DFT results

[r2SCAN+rVV10] α-cristobalite SiO2(101) at a single-silanol coverage of 4.9 groups/nm², etch step (*CH2)SiF(CH3)2 + HF(g) + H2O(g) → *CH3 + H2O(g) + SiF2(CH3)2(g) (HF breaking the last Si-C back bond, with H2O as the proton's relay), 1.63 nm² cell: highest occupied eigenvalue of the reacted slab, referenced to the vacuum level, with no gas-phase products present = -7.96 eV, E_LUMO of the reacted slab (E_vac = 0, any gas product removed) = -1.38 eV, change in perpendicular dipole moment per cell from the starting surface to the end of the step (positive towards the vacuum, any evolved gas removed) = -0.18 e Å
[B3LYP-D4/C-PCM with no outer waters] neutral complex [Te(HO2)2(OH)2(H2O)] in water, distorted square pyramidal, singlet, ligand bound by 2 O, protonated at O ×2; ligand, in any protonation state: peroxide: maximum harmonic vibrational wavenumber = 3836 1/cm
[r2SCAN] amorphous In-Ga-Zn oxide (In:Ga:Zn = 1:3:6), O atom (bonded to 4 Zn; 3.52 Å from the defect) at an O vacancy holding one H (charge -1; as H on metal; the missing O was bonded to 3 In and 1 Zn; nearest metals In at 2.1 Å, Zn at 2.3 Å, In at 2.4 Å, In at 2.4 Å and In at 3.1 Å) (remark: such values missed their lab check; a learned potential made the glass; it may ionize in a larger cell; metals trap two of the electrons, and in HSE06 such forms are almost never as stable as charge +1; the sign means little, as η is near 1): ¹⁷O quadrupole coupling C_Q (eQV_zz/h) = -2.02 MHz, quadrupolar asymmetry parameter ηQ = 0.98
[r2SCAN on r2SCAN+rVV10 geometries] clean (010) face of orthorhombic NiSi (Pnma, shortest axis b), surface Ni atom (bonded to 5 Si, and to B of the adsorbate; 0.1 Å below the adsorbate-free surface's top heavy atom) beside intact adsorbed BH3, coverage 0.89 per nm² (remark: the thin slab distorts; the surface is metastable, as it has a lower form): ground-state Bader charge of Ni = -0.23 e, QTAIM charge of Ni in the presence of the core hole, including the hole's charge = 0.09 e
[HSE06 ΔSCF on r2SCAN geometries] amorphous In-Ga-Zn oxide (In:Ga:Zn = 1:4:1), Ga atom (neighbours O at 1.82, 1.83, 1.85 and 1.86 Å; nearest metal Ga at 3.05 Å), defect-free, quenched sample 3 (remark: not checked against measurements; a learned potential made the glass): Ga 2p core-level binding energy shift relative to the Ga average in the defect-free film = -0.14 eV
[PBEsol ΔSCF on r2SCAN+rVV10 geometries] clean InAs(110), F atom (in F5W; bonded to W; F-W 1.89 Å) of the adsorbed product of the step WF6 → WF5* + F*, coverage 0.64 per nm² (remark: its lab check passed, but had no case like this; the product may have lower forms; less sure, as electrons probably drifted into a level that the hole pulls down): F 1s core-level binding energy (CLBE, from the surface's pre-adsorption vacuum level, aligned to one measured peak) = 689.06 eV
[r2SCAN on HSE06 geometries] diamond cubic Si (Fd-3m), Au on Si's site next to Sb on Si's site, charge 0, spin 1, about C3v symmetry, nucleus: Si with 4 Si at 2.35 to 2.37 Å, 3.83 Å from the atom with the most spin, mean of 6 alike (remark: the ground state is unsure; the isotropic part lacks core polarization): isotropic hyperfine constant a(²⁹Si) = -9.27 MHz, axial spin-dipolar term b of the ²⁹Si A-tensor (A∥ = a_iso + 2b) = -1.97 MHz
[HSE06 band edges on the r2SCAN+rVV10 line-up] a shorted capacitor of wurtzite Al0.67Sc0.33N (0001) between Ti-ended TiN(111) electrodes, 8 cation planes thick, ordered alloy with zigzag chains of the rarer cation, rock-salt TiN strained to fit the film, abrupt single-domain model, with Al in place of all the outermost cations at its top interface, polarized away from the top interface (remark: this method missed its lab check; the electrode is strained by up to 5.6%): n-type Schottky barrier with polarisation pointing away from the interface = 1.05 eV, EC − EF at the interface that the polarisation points towards = 2.15 eV, Schottky barrier for holes ΦBp (P away from the contact) = 3.36 eV, hole barrier height for polarization directed toward the interface = 2.26 eV
[ωB97M-V//r2SCAN+rVV10] hydroxylated monoclinic ZrO2(-111) with 4.5 bridging OH/nm², reaction OH* + CF3COOH → O2CCF3* + H2O (surface group's replacement), 1.33 nm² cell (remark: not checked against measurements; a barrierless path may exist; a higher saddle may lie on the way; a lower path may exist; the product isn't quite the equation's; the saddle covers only a later part of the step; the saddle covers only part of the step): activation energy of the reverse reaction starting from the adsorbed products = 0.25 eV
[r2SCAN+rVV10//rev-vdW-DF2] AlH(CH3)2* dissociation to Al(CH3)2* and H* on the Al/Ni-terminated NiAl(110) surface at a preadsorbed Cl coverage of 7.5 nm⁻², 0.94 nm² cell (remark: the same calculation in rev-vdW-DF2 missed its lab check on clean surfaces' barriers; the layer rearranges into a higher form than its reference, and a lower one may exist; the saddle has no imaginary mode on a rigid slab; the saddle is mainly another motion than the bond's breaking): activation barrier relative to the adsorbed reactant = 0.14 eV, Ea of the reverse step, with the products adsorbed apart as the reference = 0.37 eV
[TASK] interstitial H near the interface of amorphous La2O3 on amorphous SiO2, 3.5 Å into the amorphous SiO2 from interface 2, bonded to 1 O at charge +1, bonded to 1 Si at charge -1 (remark: one site in one model; includes a wider rearrangement of the stack; its depth differs with its charge; the same calculation in HSE06 missed its lab check): spacing of the (q/q−1) and (q+1/q) charge transition levels, U_eff = ε(q/q−1) − ε(q+1/q), at q = 0 = -2.95 eV
[PBEsol ΔSCF on r2SCAN+rVV10 geometries] bare θ-TaN(0001), ending in Ta, surface Ta atom (bonded to 3 N, and to O and C of the adsorbate; level with the adsorbate-free surface's top heavy atom; Ta-N 2.22 to 2.27 Å, Ta-adsorbate O 2.09 Å, Ta-adsorbate C 2.36 Å) beside reacted acetic acid (split into C2H3O (on Ta), O (on Ta) and H (on Ta)), coverage 1.12 per nm² (remark: its lab check passed, but had no case like this; the surface is metastable, as it has a lower form; other products may be lower): tantalum 4f7/2 core-electron binding energy shift (ΔCEBE) from the same level in the substrate = -0.10 eV
[ωB97X-D3(BJ)] reactant-side complex (gas-phase ligand exchange, RhHCl2 + SiH4 → RhH2Cl + SiH3Cl), triplet: Rh–Cl distance (bond broken in the reaction) = 2.24 Å, Mayer bond order for the rhodium–chlorine bond that undergoes cleavage in the reaction = 0.99, Si–H distance (bond broken in the reaction) = 1.54 Å, Mayer bond order for the silicon–hydrogen bond that undergoes cleavage in the reaction = 0.74, Rh–H distance (bond formed in the reaction) = 1.97 Å, rhodium-hydrogen bond order from Mayer analysis for the bond that the reaction forms = 0.22
[ωB97M-V/SMD//B3LYP-D4] oxidation in aqueous solution of the Si-Si bond in SiH(OH)-Si on an edge of a ten-silicon-atom cage capped with H, mimicking a (100) face, by H2O2 together with NH3, 3 further explicit waters, etchant at 1 mol/L, its parts already together, multistep oxidation (remark: this method missed its lab check): electronic energy of the pre-reaction complex with respect to the separated reactants = -54.4 kJ mol⁻¹, TS1 electronic energy relative to the free reactants (Si-O bond forms) = -26.5 kJ mol⁻¹, relative electronic energy of the adduct intermediate (separated reactants set to zero) = -46.0 kJ mol⁻¹, ΔE_TS2 vs. isolated reactants, Si-O formation + Si-Si scission + O-O scission + H transfer = -28.1 kJ mol⁻¹, electronic energy of the post-reaction complex with respect to the separated reactants = -554.1 kJ mol⁻¹
[harmonic transition-state theory on rev-vdW-DF2] reaction Ir(MeCp)(chd)* → Ir(cyclo[C(CH2)CHCHCHCH])(chd)* + H* on Ir(211) precovered with 7.7 CO per nm², 1.82 nm² cell, chd: 1,3-cyclohexadiene (remark: this method missed its lab check on clean surfaces' barriers; an adsorbate's ring lies on the surface, and has nearly left its metal; may be too fast, as any rise to the separated fragments isn't counted): log10(k1/s⁻¹), forward step, T = 200 °C = 8.5, log10(k1/s⁻¹), forward step, T = 300 °C = 9.2, log10(k1/s⁻¹), forward step, T = 400 °C = 9.7
[HSE06] hexagonal GaN, Mo at an interstitial site (Mo_i), charge +1, spin 1/2, about C3v symmetry, nucleus: Ga with 4 N at 1.92 to 2.00 Å and 1 Mo at 2.69 Å, 2.69 Å from the atom with the most spin, mean of 3 alike: spin density integrated over the atom's Voronoi cell = 0.005 electrons, atomic p spin population ρp (PAW sphere) = -0.002 electrons, atomic d spin population ρd (PAW sphere) = 0.002 electrons